Simulation summary

Within DFT-r2SCAN, a Zn atom (bonded to 4 O; 2.92 Å from the defect) at interstitial H (charge -1; as a hydroxyl; nearest metals Ga at 2.4 Å, Zn at 2.5 Å, Zn at 2.9 Å, Zn at 2.9 Å and Ga at 3.1 Å) in InGaZnO4 quenched into the amorphous state at 3 K ps⁻¹ (remark: such values missed their lab check; a learned potential made the glass; metals trap two of the electrons, and in HSE06 such forms are almost never as stable as charge +1) is found to have a ⁶⁷Zn quadrupole coupling C_Q (eQV_zz/h) of -10.5 MHz and an electric field gradient asymmetry parameter of 0.37.